Measurements on bulk Sn (α, Fd-3m) find a band gap of 0.0 eV (0 K). a (1 0 1)-oriented bct Sn surface [I4/mmm] (film thickness 15.4 Å) was studied in PBEsol, where its computed band gap equals 0.0 eV.

Within PBEsol, hexagonal Hf$_4$C$_2$SiGe [P$\bar{6}$m2] is found to have a K$_0$ of 169 GPa.

a (11$\bar{2}$0)-oriented trigonal InAuCuBi surface [P3m1] (film thickness 6.5 Å) was studied in r²SCAN, where its electron work function equals 4.5 eV.

Within MS1, orthorhombic V$_3$O$_7$ [Pmmn] is found to have a largest local magnetic moment (spin contribution) of 0.935 Bohr magnetons.